Calculated properties

1. Co4Ti3Fe (Im-3m): r2SCAN magnetic moment 0.94 μB/atom
2. Ga4P3Bi (P-43m): r2SCAN volume 22.8 Å³/atom
3. ScAu4Sn (P6/mmm): PET-OMat-S (machine-learned potential) shear modulus (Hill average) 7.45 GPa, Young's modulus (Hill average) 21.77 GPa, elastic constant C11 131.1 GPa, elastic constant C12 126.5 GPa, elastic constant C13 65.09 GPa, elastic constant C33 100.4 GPa
4. PbZn3Se2Te2 (Cm): LDA density of states within about 0.2 eV of the Fermi level 0.218 states/eV per atom
5. Pb2C (I-4m2): PET-OMat-S (machine-learned potential) volume 25.7 Å³/atom
6. Ba2ZrGeO6 (P4/mmm): PBEsol formation energy -2.82 eV/atom
7. AlB2N3 (Imm2), +2% (010) biaxial strain, out-of-plane dimension fixed: HSE06 calculated smallest direct gap 4.915 eV
8. B2PSb (R3m), at 4 GPa: PBEsol volume 14.2 Å³/atom